Computed values

compound, space group, case, functional, remark, result, observed
MgZnGa₂Al₂O₈, Imm2, -1.5% isotropic strain within the (001) plane, r2SCAN+D4, -, photon energy at which the absorption coefficient reaches 10 μm⁻¹ 5.532 eV; optical reflectance for 589 nm light 8.370 %; real refractive index (589 nm) 1.814; absorption index k at 589 nm 0.000; real refractive index (193 nm) 2.035; absorption index k at 193 nm 0.250, -
SrNiH₆, R3̄m, -, DSH, -, photon energy at which the absorption coefficient reaches 10 μm⁻¹ 4.367 eV; optical reflectance for 589 nm light 13.38 %; real refractive index (589 nm) 2.153; absorption index k at 589 nm 0.000; real refractive index (193 nm) 1.702; absorption index k at 193 nm 1.458, -
tetragonal scheelite BiVO₄, -, -, HSE06, -, photon energy at which the absorption coefficient reaches 10 μm⁻¹ 3.367 eV; optical reflectance for 589 nm light 19.72 %; real refractive index (589 nm) 2.598; absorption index k at 589 nm 0.000; real refractive index (193 nm) 2.627; absorption index k at 193 nm 1.320, "BiVO4 (phase not stated): refractive index 2.45 (single crystal, at 670 nm, mean refractive index)"
BaZrSnO₅, C2/c, -, N12-SX, -, photon energy at which the absorption coefficient reaches 10 μm⁻¹ 5.411 eV; optical reflectance for 589 nm light 9.701 %; real refractive index (589 nm) 1.905; absorption index k at 589 nm 0.000; real refractive index (193 nm) 2.385; absorption index k at 193 nm 0.384, -
Cs3SF, Pm-3m, on the lattice of Rb3SF, GW (G0W0@r2SCAN), doubtful: the result may have an error that comes from the set-up or the analysis, photon energy at which the absorption coefficient reaches 10 μm⁻¹ 4.775 eV; optical reflectance for 589 nm light 9.633 %; real refractive index (589 nm) 1.900; real refractive index (193 nm) 2.104; absorption index k at 193 nm 1.106, -
In₂Al₅Sb₆As, R3m, -, r²SCAN, -, photon energy at which the absorption coefficient reaches 10 μm⁻¹ 2.115 eV; optical reflectance for 589 nm light 38.46 %; real refractive index (589 nm) 4.215; absorption index k at 589 nm 0.452; real refractive index (193 nm) 0.887; absorption index k at 193 nm 2.277, -
Lu₂Te₃, R3̄m, -, rev-vdW-DF2, -, photon energy at which the absorption coefficient reaches 10 μm⁻¹ 1.815 eV; optical reflectance for 589 nm light 41.04 %; real refractive index (589 nm) 3.883; absorption index k at 589 nm 1.582; real refractive index (193 nm) 1.548; absorption index k at 193 nm 2.034, -
Y₂TaNbO₈, P2, -, PBEsol, -, photon energy at which the absorption coefficient reaches 10 μm⁻¹ 4.281 eV; optical reflectance for 589 nm light 16.59 %; real refractive index (589 nm) 2.374; absorption index k at 589 nm 0.000; real refractive index (193 nm) 2.486, -
K2NiF4-type Ca₂GeO₄, I4/mmm, +1.5% isotropic strain within the (100) plane, DD-RSH-CAM, -, photon energy at which the absorption coefficient reaches 10 μm⁻¹ 7.512 eV; optical reflectance for 589 nm light 7.833 %; real refractive index (589 nm) 1.777; absorption index k at 589 nm 0.000; real refractive index (193 nm) 2.014; absorption index k at 193 nm 0.000, -
Cu₂BiInSe₄, I4̄2m, -, HSE06, -, photon energy at which the absorption coefficient reaches 10 μm⁻¹ 2.100 eV; optical reflectance for 589 nm light 33.34 %; real refractive index (589 nm) 3.666; absorption index k at 589 nm 0.477; real refractive index (193 nm) 2.064; absorption index k at 193 nm 1.905, -
Pb₂Cd₃SnSe₆, P3m1, -, r²SCAN, -, photon energy at which the absorption coefficient reaches 10 μm⁻¹ 1.385 eV; optical reflectance for 589 nm light 46.09 %; real refractive index (589 nm) 4.659; absorption index k at 589 nm 1.595; real refractive index (193 nm) 1.132; absorption index k at 193 nm 1.532, -
CaSnC₂O₆, R3̄, -, r²SCAN, -, photon energy at which the absorption coefficient reaches 10 μm⁻¹ 4.000 eV; optical reflectance for 589 nm light 10.49 %; real refractive index (589 nm) 1.958; absorption index k at 589 nm 0.000; real refractive index (193 nm) 2.106; absorption index k at 193 nm 0.544, -
CdSnSSe, P6₃mc, -, DD-RSH-CAM, -, photon energy at which the absorption coefficient reaches 10 μm⁻¹ 2.057 eV; optical reflectance for 589 nm light 27.65 %; real refractive index (589 nm) 3.127; absorption index k at 589 nm 0.505; real refractive index (193 nm) 1.868; absorption index k at 193 nm 1.706, -
Ca₂CdPBi, Cmc2₁, -, LC-ωPBE, -, photon energy at which the absorption coefficient reaches 10 μm⁻¹ 5.914 eV; optical reflectance for 589 nm light 18.90 %; real refractive index (589 nm) 2.538; absorption index k at 589 nm 0.000; real refractive index (193 nm) 3.973; absorption index k at 193 nm 0.472, -
Rb₂KNb₃O₉, P3m1, at a pressure of 3 GPa, revPBE0, -, photon energy at which the absorption coefficient reaches 10 μm⁻¹ 5.538 eV; optical reflectance for 589 nm light 12.83 %; real refractive index (589 nm) 2.116; absorption index k at 589 nm 0.000; real refractive index (193 nm) 2.803; absorption index k at 193 nm 1.138, -
Ag3AlGa2S6, P31c, -, MN15-L, -, photon energy at which the absorption coefficient reaches 10 μm⁻¹ 2.904 eV; optical reflectance for 589 nm light 24.93 %; real refractive index (589 nm) 2.994; absorption index k at 589 nm 0.008; real refractive index (193 nm) 2.479; absorption index k at 193 nm 1.698, -
tetragonal BiFeO₃, -, -, r2SCAN+rVV10, -, photon energy at which the absorption coefficient reaches 10 μm⁻¹ 2.435 eV; optical reflectance for 589 nm light 26.03 %; real refractive index (589 nm) 3.082; absorption index k at 589 nm 0.068; real refractive index (193 nm) 2.078; absorption index k at 193 nm 1.653, "BiFeO3 (R3c): refractive index 2.91 (at 1550 nm, 298 K, polycrystalline film, spectroscopic ellipsometry)"
Ca3Mg2Li2P4, P-3m1, -, evGW0@r2SCAN, -, photon energy at which the absorption coefficient reaches 10 μm⁻¹ 3.814 eV; optical reflectance for 589 nm light 20.53 %; real refractive index (589 nm) 2.657; absorption index k at 589 nm 0.000; real refractive index (193 nm) 2.264; absorption index k at 193 nm 2.038, -
KBiTi₂O₆, R3, -, MVS, -, photon energy at which the absorption coefficient reaches 10 μm⁻¹ 3.588 eV; optical reflectance for 589 nm light 18.18 %; real refractive index (589 nm) 2.486; absorption index k at 589 nm 0.000; real refractive index (193 nm) 2.220; absorption index k at 193 nm 1.354, -
Al₄S₄SeTe, C2/m, -, PBEsol, -, photon energy at which the absorption coefficient reaches 10 μm⁻¹ 1.846 eV; optical reflectance for 589 nm light 36.66 %; real refractive index (589 nm) 3.855; absorption index k at 589 nm 0.881; real refractive index (193 nm) 1.620; absorption index k at 193 nm 1.825, -
Au₂CdSiS₃Se, Cm, -, r²SCAN, -, photon energy at which the absorption coefficient reaches 10 μm⁻¹ 2.660 eV; optical reflectance for 589 nm light 27.07 %; real refractive index (589 nm) 3.157; real refractive index (193 nm) 2.092; absorption index k at 193 nm 1.743, -
Cs₆BiSbTe₆, R3m, -, HSE06, -, photon energy at which the absorption coefficient reaches 10 μm⁻¹ 2.630 eV; optical reflectance for 589 nm light 19.45 %; real refractive index (589 nm) 2.578; absorption index k at 589 nm 0.018; real refractive index (193 nm) 1.674; absorption index k at 193 nm 1.747, -
Y₂ScInN₄, I4̄m2, -, HLE17, -, photon energy at which the absorption coefficient reaches 10 μm⁻¹ 2.149 eV; optical reflectance for 589 nm light 31.18 %; real refractive index (589 nm) 3.472; absorption index k at 589 nm 0.426; real refractive index (193 nm) 1.780; absorption index k at 193 nm 1.368, -
Li₂TaBiO₆, R3, +3% shear deformation between [0001] and [112̄0], r²SCAN, -, photon energy at which the absorption coefficient reaches 10 μm⁻¹ 2.672 eV; optical reflectance for 589 nm light 20.26 %; real refractive index (589 nm) 2.637; absorption index k at 589 nm 0.005; real refractive index (193 nm) 1.847; absorption index k at 193 nm 1.457, -
Sc₄In₃N₇, I4/mmm, -, mBEEF, -, photon energy at which the absorption coefficient reaches 10 μm⁻¹ 2.932 eV; optical reflectance for 589 nm light 28.02 %; real refractive index (589 nm) 3.236; absorption index k at 589 nm 0.203; real refractive index (193 nm) 2.427; absorption index k at 193 nm 1.603, -
Sr₃ZnO₄, Amm2, constrained to the Ba₃ZnO₄ lattice, PBEsol, -, photon energy at which the absorption coefficient reaches 10 μm⁻¹ 2.753 eV; optical reflectance for 589 nm light 13.71 %; real refractive index (589 nm) 2.156; absorption index k at 589 nm 0.182; real refractive index (193 nm) 1.683; absorption index k at 193 nm 0.899, -
In₂Te₃, I4₁md, -, r²SCAN, -, photon energy at which the absorption coefficient reaches 10 μm⁻¹ 2.466 eV; optical reflectance for 589 nm light 26.90 %; real refractive index (589 nm) 3.140; absorption index k at 589 nm 0.202; real refractive index (193 nm) 1.421; absorption index k at 193 nm 1.950, -
Ba4O2TeSe, Amm2, -, PBEsol, -, photon energy at which the absorption coefficient reaches 10 μm⁻¹ 3.020 eV; optical reflectance for 589 nm light 20.31 %; real refractive index (589 nm) 2.639; absorption index k at 589 nm 0.056; real refractive index (193 nm) 1.608; absorption index k at 193 nm 1.363, -
SiC, P3m1, +1.5% shear deformation between [112̄0] and [0001], HSE06, -, photon energy at which the absorption coefficient reaches 10 μm⁻¹ 5.714 eV; optical reflectance for 589 nm light 18.42 %; real refractive index (589 nm) 2.504; absorption index k at 589 nm 0.000; real refractive index (193 nm) 3.617; absorption index k at 193 nm 0.528, "unstrained SiC (α, wurtzite, P63mc): refractive index 2.65 (300 K)"
In₃Al₂AsSb₄, Imm2, constrained to the In₃Ga₂AsSb₄ lattice, r²SCAN, -, photon energy at which the absorption coefficient reaches 10 μm⁻¹ 1.722 eV; optical reflectance for 589 nm light 39.70 %; real refractive index (589 nm) 4.122; absorption index k at 589 nm 1.053; real refractive index (193 nm) 0.866; absorption index k at 193 nm 2.252, -
CuSiAsS, R3m, -, PBE0, -, photon energy at which the absorption coefficient reaches 10 μm⁻¹ 2.870 eV; optical reflectance for 589 nm light 26.89 %; real refractive index (589 nm) 3.153; absorption index k at 589 nm 0.059; real refractive index (193 nm) 2.215; absorption index k at 193 nm 2.160, -
ScGa₂YN₄, Pmm2, -, HSE06, -, photon energy at which the absorption coefficient reaches 10 μm⁻¹ 4.187 eV; optical reflectance for 589 nm light 17.14 %; real refractive index (589 nm) 2.413; absorption index k at 589 nm 0.000; real refractive index (193 nm) 2.444; absorption index k at 193 nm 2.070, -